When an O atom (bonded to 1 In, 1 Ga and 1 Zn; 3.88 Å from the defect) at interstitial H (charge +1; as a hydroxyl; nearest metals Ga at 2.4 Å, In at 2.6 Å, In at 2.7 Å, In at 2.9 Å and In at 3.0 Å) in amorphous In-Ga-Zn-O (In:Ga:Zn = 1:2:1) is calculated with LAK on r²SCAN geometries (remark: such values missed their lab check; a learned potential made the glass), the ¹⁷O quadrupole coupling C_Q (eQV_zz/h) is 4.66 MHz.

When an O atom (neighbours Zn at 1.85 Å (which has 4 O), In at 2.05 Å (4 O), In at 2.14 Å (6 O); 3.28 Å from the defect) at an O vacancy holding one H (charge +1; as H on metal; the missing O was bonded to 2 In and 1 Ga; nearest metals In at 2.0 Å, In at 2.4 Å, Ga at 2.4 Å, Ga at 3.2 Å and Zn at 3.5 Å) in amorphous In-Ga-Zn-O (In:Ga:Zn = 3:1:2) is calculated with LAK on r²SCAN geometries (remark: such values missed their lab check; a learned potential made the glass), the ¹⁷O quadrupole coupling C_Q (eQV_zz/h) is 4.70 MHz and the quadrupolar asymmetry is 0.65.

When an O atom (neighbours Zn at 1.94 Å (which has 4 O), Zn at 1.95 Å (4 O), In at 2.02 Å (3 O); 2.99 Å from the defect) at an O vacancy holding one H (charge -1; as H on metal; the missing O was bonded to 3 In and 1 Ga; nearest metals In at 2.2 Å, In at 2.2 Å, Ga at 2.6 Å, In at 2.9 Å and In at 3.0 Å) in amorphous In-Ga-Zn-O (In:Ga:Zn = 4:1:1) is calculated with LAK on r²SCAN geometries (remark: such values missed their lab check; a learned potential made the glass; metals trap two of the electrons, and in HSE06 such forms are almost never as stable as charge +1; includes a lasting rearrangement of the glass; the sign means little, as η is near 1), the ¹⁷O quadrupole coupling C_Q (eQV_zz/h) is 3.87 MHz and the quadrupolar asymmetry is 0.92.

When an O atom (bonded to 3 In and 1 Zn at 2.00 to 2.36 Å) in amorphous In-Ga-Zn-O (In:Ga:Zn = 2:3:1) (defect-free, quenched sample 1) is calculated with LAK on r²SCAN geometries (remark: such values missed their lab check; a learned potential made the glass), the ¹⁷O quadrupole coupling C_Q (eQV_zz/h) is -1.84 MHz.

We ran HSE06 on r²SCAN geometries on an O atom (bonded to 2 In, 1 Ga and 1 Zn; 2.06 Å from the defect) at an O vacancy holding one H (charge -1; as H on metal; the missing O was bonded to 2 In, 1 Ga and 1 Zn; nearest metals In at 1.6 Å, In at 2.0 Å, Zn at 2.2 Å, Ga at 3.3 Å and Ga at 3.4 Å) in amorphous InGaZnO₄ (remark: such values missed their lab check; a learned potential made the glass; metals trap two of the electrons, and in HSE06 such forms are almost never as stable as charge +1) and found that its ¹⁷O quadrupole coupling C_Q (eQV_zz/h) is 1.95 MHz.

We ran HSE06 on r²SCAN geometries on an O atom (bonded to 3 In and 1 Ga; 2.90 Å from the defect) at interstitial H (charge +1; as a hydroxyl; nearest metals Ga at 2.3 Å, In at 2.5 Å, Ga at 2.7 Å, Ga at 2.8 Å and In at 3.1 Å) in non-crystalline In-Ga oxide of metal composition In:Ga = 1:2 (remark: such values missed their lab check; a learned potential made the glass) and found that its ¹⁷O quadrupole coupling C_Q (eQV_zz/h) is -2.07 MHz.

We ran r2SCAN on an O atom (bonded to 3 In and 1 Zn; 3.86 Å from the defect) at an O vacancy holding two H (charge +2; as one H on metal and a hydroxyl; the missing O was bonded to 4 In; nearest metals In at 2.0 Å, In at 2.3 Å, In at 2.4 Å, In at 2.7 Å and In at 3.6 Å) in amorphous In-Ga-Zn oxide (In:Ga:Zn = 2:1:1) (remark: such values missed their lab check; a learned potential made the glass) and found that its ¹⁷O quadrupole coupling C_Q (eQV_zz/h) is -2.06 MHz and its quadrupolar asymmetry is 0.66.

When an O atom (bonded to 1 In, 1 Ga and 1 Zn; 2.84 Å from the defect) at interstitial H (charge +1; as a hydroxyl; nearest metals Ga at 2.4 Å, In at 2.5 Å, Ga at 2.7 Å, Ga at 2.8 Å and In at 3.2 Å) in amorphous In-Ga-Zn-O (In:Ga:Zn = 2:2:1) is calculated with r2SCAN (remark: such values missed their lab check; a learned potential made the glass; the sign means little, as η is near 1), the ¹⁷O quadrupole coupling C_Q (eQV_zz/h) is 4.93 MHz and the quadrupolar asymmetry is 0.92.

We ran LAK on r²SCAN geometries on an O atom (bonded to 2 In and 2 Zn; 3.20 Å from the defect) at interstitial H (charge +1; as a hydroxyl; nearest metals Zn at 2.2 Å, Zn at 2.5 Å, In at 2.6 Å, In at 2.8 Å and In at 2.8 Å) in amorphous In-Ga-Zn oxide (In:Ga:Zn = 1:1:2) (remark: such values missed their lab check; a learned potential made the glass) and found that its ¹⁷O quadrupole coupling C_Q (eQV_zz/h) is -2.41 MHz.

When an O atom (bonded to 1 In and 3 Zn; 2.42 Å from the defect) at interstitial H (charge +1; as a hydroxyl; nearest metals Zn at 2.3 Å, Zn at 2.5 Å, In at 2.6 Å, Zn at 2.9 Å and In at 2.9 Å) in amorphous In-Zn oxide (In:Zn = 1:1) is calculated with HSE06 on r²SCAN geometries (remark: such values missed their lab check; a learned potential made the glass), the ¹⁷O quadrupole coupling C_Q (eQV_zz/h) is 1.30 MHz.

When an O atom (bonded to 3 Ga at 1.87 to 1.88 Å) in amorphous In-Ga-Zn-O (In:Ga:Zn = 1:3:2) (defect-free, quenched sample 4) is calculated with r²SCAN with semicore states (remark: such values missed their lab check; a learned potential made the glass), the ¹⁷O quadrupole coupling C_Q (eQV_zz/h) is 5.93 MHz.

When an O atom (bonded to 4 In at 2.18 to 2.32 Å) in non-crystalline In-Ga oxide of metal composition In:Ga = 3:1 (defect-free, quenched sample 2) is calculated with r2SCAN (remark: such values missed their lab check; a learned potential made the glass), the ¹⁷O quadrupole coupling C_Q (eQV_zz/h) is 3.41 MHz and the quadrupolar asymmetry is 0.00.

When an O atom (bonded to 2 In and 1 Zn; 2.61 Å from the defect) at interstitial H (charge -1; as H on metal; nearest metals In at 1.9 Å, In at 1.9 Å, Zn at 2.8 Å, Zn at 2.9 Å and In at 3.1 Å) in non-crystalline In-Zn oxide of metal composition In:Zn = 5:1 is calculated with LAK on r²SCAN geometries (remark: such values missed their lab check; a learned potential made the glass; usually not the lowest form at this charge; includes a lasting rearrangement of the glass), the ¹⁷O quadrupole coupling C_Q (eQV_zz/h) is 4.94 MHz.

We ran r2SCAN on an O atom (bonded to 4 Ga; to 3 Ga without the defect; 3.53 Å from the defect) at an O vacancy (charge +2; the missing O was bonded to 3 Ga; nearest metals Ga at 2.6 Å, Ga at 2.8 Å, Ga at 2.8 Å, Ga at 3.0 Å and Ga at 3.2 Å) in amorphous Ga₂O₃ (remark: such values missed their lab check; a learned potential made the glass) and found that its ¹⁷O quadrupole coupling C_Q (eQV_zz/h) is -3.93 MHz and its quadrupolar asymmetry is 0.42.

We ran r2SCAN on an O atom (neighbours Zn at 2.01 Å (which has 4 O), Zn at 2.04 Å (4 O), Zn at 2.06 Å (4 O), In at 2.08 Å (4 O); 2.42 Å from the defect) at an O vacancy holding one H (charge +1; as H on metal; the missing O was bonded to 2 In and 2 Zn; nearest metals Zn at 2.0 Å, In at 2.3 Å, Zn at 2.4 Å, In at 2.5 Å and Zn at 2.9 Å) in amorphous In-Ga-Zn-O (In:Ga:Zn = 5:1:6) (remark: such values missed their lab check; a learned potential made the glass; the sign means little, as η is near 1) and found that its ¹⁷O quadrupole coupling C_Q (eQV_zz/h) is -2.73 MHz and its quadrupolar asymmetry is 0.92.

When an O atom (bonded to 2 Ga and 1 Zn; 3.77 Å from the defect) at interstitial H (charge -1; as a hydroxyl; nearest metals Ga at 2.3 Å, Zn at 2.4 Å, Zn at 2.7 Å, Zn at 2.8 Å and In at 3.0 Å) in amorphous In-Ga-Zn-O (In:Ga:Zn = 1:3:6) is calculated with r2SCAN (remark: such values missed their lab check; a learned potential made the glass; metals trap two of the electrons, and in HSE06 such forms are almost never as stable as charge +1), the ¹⁷O quadrupole coupling C_Q (eQV_zz/h) is 5.27 MHz and the quadrupolar asymmetry is 0.53.